Computed values

According to HSE06 hybrid DFT, a (10-1) slab of Ag2Cr2O7 [P-1, #2] (outermost layer O (out of CrO), subsurface O, O, Cr (out of CrO) and CrO, from the bulk band edges) has an electron affinity of 5.73 eV.
According to HSE06 hybrid DFT, a (010) slab of Sr2PtHfO6 [P21/c, #14] (outermost layer 2 O, subsurface Sr2PtHfO2, from the bulk band edges) has an ionization potential of 6.42 eV.
According to r²SCAN with HSE06 band edges, Li on Be's site in chalcopyrite BeSiN2 [I-42d] (remark: further charges may be stable) has a ZPL position for electron capture by a center of charge 0 of 3.52 eV, an E_rel (e⁻ capture at q = 0) of 0.79 eV, a ⟨ħω⟩ (e⁻ capture, initial q = 0) of 96 meV, a Huang–Rhys factor (lower bound) for electron capture in the 0 charge state of 8.2, a classical barrier for nonradiative electron capture in the 0 charge state of 2.36 eV and an emission peak energy for radiative electron capture in charge state 0 of 2.73 eV.
According to PBE0, the boron–beryllium complex (BN–BeB) in h-BN [P63/mmc, #194] (remark: B_N–Be_B(+1) may not be converged; B_N(+1) may not be converged) has an association energy for B_N^{1+} + Be_B^{0} -> (B_N–Be_B)^{1+} (> 0 is attractive) of 3.49 eV.
According to r2SCAN meta-GGA, the (101) surface of ErPtAl [Pnma] (ending in ErPt over Er) has a scalar surface stress ½ Tr f (positive if tensile) of 2.1 N/m.
At the r2SCAN meta-GGA level, a neutral Pt vacancy in BaPt2P3 [P21/c] (site 2b at 0.5 0 0, Pt-rich) shows a formation energy of 1.95 eV.
According to DD-RSH-CAM, a silicon-on-vanadium substitution (Si_V) in BaAg2MgV2O8 [P-3, #147] has an ε(0/1−) − Ev of 1.58 eV and an Ec − ε(0/1−) of 4.22 eV.
At the r²SCAN with HSE06 band edges level, an interstitial hydrogen atom (H_i) in Ga4AsP3 [P-43m, #215] (at the defect's most favorable μ limit) shows an E_form (EF at midgap) of 2.16 eV.
At the r²SCAN+rVV10 with HSE06 band edges level, a lithium-on-cadmium substitution (LiCd) in CdZnSe2 [Cm, #8] (2a position (0, 0, 0), optimal growth conditions for forming this defect) shows a defect formation energy of the +1 charge state for EF at the valence band edge of 1.38 eV, a defect formation energy of the 0 charge state for EF at the valence band edge of 1.00 eV and a defect formation energy of the -1 charge state for EF at the valence band edge of 1.06 eV.
At the DD-RSH-CAM level, a fluorine-on-oxygen substitution (FO) in Zn4P6ON12 [I-43m, #217] (remark: further charges may be stable) shows an ε(1+/1−) − Ev of 4.03 eV and an Ec − ε(1+/1−) of 1.66 eV.
According to r²SCAN with HSE06 band edges, antisite iridium on the bismuth sublattice in BiGaIr₂S₆ [P2₁/m] (at the chemical potential limit most favorable to the defect) (remark: further charges may be stable) has a defect formation energy of the 0 charge state for EF at the valence band edge of 1.61 eV and a defect formation energy of the -2 charge state for EF at the valence band edge of 4.12 eV.
According to HSE06 hybrid DFT, a (001) slab of Rb2AgAsS4 [P-1, #2] (outermost layer Ag, subsurface 2 S, from the bulk band edges) has an ionization potential of 5.13 eV.
At the DD-RSH-CAM level, an oxygen vacancy (VO) in Li2TaNbO6 [R3, #146] (Wyckoff 9b, (x, y, z) = (0.05, 0.34, 0.78)) (remark: further charges may be stable) shows a zero-phonon line for hole capture in charge state +1 of 5.07 eV, a structural relaxation energy after a defect of charge +1 captures a hole of 1.12 eV, an avg. phonon energy (h⁺ capture at q = +1) of 64 meV, a lower bound on the Huang–Rhys factor S for hole capture in charge state +1 of 17.4, a classical energy barrier for hole capture by multiphonon emission at charge +1 of 3.50 eV and a PL peak position for radiative hole capture by the +1 charge state of 3.96 eV.
According to HSE06 hybrid DFT, a praseodymium-on-zirconium substitution (PrZr) in o-Zr3N4 (Wyck. 4c, x/a = 0.23, y/b = 0.25, z/c = 0.85) (remark: 4f levels left out) has an ε(0/1−) − Ev of 0.00 eV and an Ec − ε(0/1−) of 1.98 eV.
At the r²SCAN with HSE06 band edges level, a zirconium-on-lanthanum substitution (ZrLa) in LaMg2NbN4 [Pmn21, #31] (remark: further charges may be stable) shows an unpaired electron count at charge +1 of 0.00 and an unpaired electron count at charge 0 of 1.
According to HSE06 hybrid DFT, the (201) surface of As2Se3 [C2/m] (ending in Se over Se and As, from the bulk band edges) has an electron affinity of 4.43 eV.
At the r2SCAN meta-GGA level, a random alloy of RuSi0.233Sc0.767 [Pm-3m] shows a cell volume per atom of 15.3 A^3/atom.
According to r²SCAN+rVV10, Ni3PdSe8 [C2/m] has a monolayer electron affinity of 4.99 eV, an out-of-plane distance between a layer's outermost nuclei of 2.57 Å, a center-to-center distance between adjacent layers in the bulk of 5.48 Å and a shortest distance between atoms in adjacent layers of 3.43 Å.
According to HSE06 hybrid DFT, a (110) slab of In2AsP [I-42d, #122] (outermost layer In2AsP, subsurface In2AsP, from the bulk band edges) has an ionization potential of 5.39 eV.
At the r2SCAN meta-GGA level, a (110) slab of FeCr2Se4 [C2/m, #12] (outermost layer Se, subsurface Cr) shows a magnetic moment within the atomic spheres of the uppermost Cr atoms of 2.97 μB and a magnetic moment within the atomic spheres of the uppermost Fe atoms of 3.37 μB.
According to HSE06 hybrid DFT, Mg on Zn's site next to interstitial H in InGaZnO4 [P2/m] (an ordered alloy) (remark: shallow levels aren't counted) has an only stable charge state of 1 e.
According to r²SCAN+rVV10 with HSE06 band edges, a lanthanum-on-strontium substitution (LaSr) in SrSeO3 [P21/c, #14] (at the defect's most favorable μ limit) has an E_form (EF at midgap) of 1.06 eV.
At the r²SCAN+rVV10 with HSE06 band edges level, Cd vacancy in MgCd4S5 [I-4] (remark: further charges may be stable) shows an ε(2+/0) − Ev of 0.71 eV, an Ec − ε(2+/0) of 1.87 eV, an ε(1−/2−) − Ev of 1.43 eV and an Ec − ε(1−/2−) of 1.15 eV.
At the r²SCAN with HSE06 band edges level, Ga on Si's site in Ga2Si2O7 [P21/c] (remark: further charges may be stable) shows a full width at half maximum of the emission band at 300 K for electron capture at charge 0 of 0.76 eV.